1. ClNaO2(100) surface (C2/c), t_film = 14.5 Å: TASK ionization potential (IP) 5.22 eV
2. Hf2CrMn3 (R-3m), neutral Mn vacancy, 24-atom cell, from the pure elements: PBEsol formation energy E_f 3.05 eV
3. Br3Cl4Cs4IPb2 (Amm2): r2SCAN V/N 42.2 Å^3/atom
4. rock-salt plutonium telluride, Lu atom occupying a Pu lattice site (LuPu), 1 in every 16 substituted: PET-OMat-S (machine-learned potential) energy of substitution 0.07 eV
5. AlB4Ga3N8 (Cm), neutral N monovacancy (VN) (site 5 of 6), 32-atom host supercell, chemical potentials taken from the elemental phases: HSE06 (remark: doubtful: it includes the strain energy of another functional's geometry) formation energy E_f 2.27 eV
6. CuTe8V4 (F-43m): PBEsol E_form -0.29 eV per atom
7. AuLa5Pd2 (I4/mcm), neutral Pd monovacancy (VPd), periodic cell with 32 atoms: r2SCAN+SOC D(E) averaged from about 0.4 eV below to about 0.4 eV above EF 1.090 states/eV per atom
8. HfCl2Br2 (P2/c), S substituting for Br, 1 in 12: r2SCAN+D3(BJ) (remark: doubtful) computed occupied-unoccupied gap 1.077 eV